Calculated properties

La₂Pd₂Au₃ (space group C2/m) / PET-OMAD-S (machine-learned potential) (remark: without LO-TO splitting) / highest zone-center phonon 172 cm⁻¹
La₂Cd₂Ge (space group Cmcm) / MACE-MPA-0 (machine-learned potential) (remark: without LO-TO splitting) / highest zone-center phonon 157 cm⁻¹